When CaB2S4 [Cc] is calculated with HSE06, the lattice constant a is 6.492 Å, the lattice constant b is 14.71 Å and the lattice constant c is 6.032 Å.

We ran vdW-DF2 on CuGa2AsTe2 [F222, #22] and found that its volume is 30.2 Å³/atom.

We ran MACE-MPA-0 (machine-learned potential) on WPtNi [I4mm, #107] and found that its shear modulus (Hill average) is 91.23 GPa, its Young's modulus (Hill average) is 243.3 GPa, its elastic constant C11 is 408.6 GPa, its elastic constant C12 is 173.8 GPa, its elastic constant C13 is 192.9 GPa and its elastic constant C33 is 282.0 GPa.

We ran HISS on the (001) surface of Ca3Cu4Ga4 [I-43m] (11.1 Å film) (remark: doubtful: it includes the strain energy of another functional's geometry) and found that its surface energy is 1.26 J/m2.

When Ga substituting for Cd (site 1 of 5) in Cd5ZnS5Te [P3m1] (1 in 20) is calculated with B3LYP (remark: doubtful), the net spin moment of the cell is 0.000 μB and the largest spin moment on one atom is 0.000 μB.

We ran SG4 on Fr2KCl3 [P-3m1, #164] and found that its energy of formation is -1.84 eV/atom.

We ran PET-MAD-S 1.6 (machine-learned potential) on La4SnPbGe4 [P4/m, #83] and found that its volume is 26.7 Å³/atom.

When a Ta_Fe center (next to 4 Fe and 4 Ge) in D03 Fe3Ge (substituted fraction x = 1/24) is calculated with PBEsol, the density of states within about 0.4 eV of the Fermi level is 0.840 states/eV per atom, the spin polarisation near the Fermi level is -2.77 %, the net spin moment of the cell is 39.76 μB and the largest spin moment on one atom is 2.564 μB.